Calculated properties

a bilayer of HfSSe (S-Hf-Se from the bottom) on HfS2 midway between AbC AcB and AbC BaC stacking, sites lettered from the bottom, anions in capitals, strained to a common lattice
functional: r2SCAN+rVV10
remark: not checked against measurements
energy relative to AbC AcB stacking: 11.55 meV per unit cell
interlayer spacing between the facing atomic planes: 3.174 Å
electrostatic potential step (vacuum above minus below): -34.0 mV

a bilayer of BiTeCl (Te-Bi-Cl from the bottom) in AbC BaC stacking, sites lettered from the bottom, anions in capitals
functional: HSE06-D3(BJ) on r2SCAN+rVV10 geometries
remark: not checked against measurements; sensitive to the layer spacing, which this method didn't relax
energy relative to AbC AcB stacking: -11.60 meV per unit cell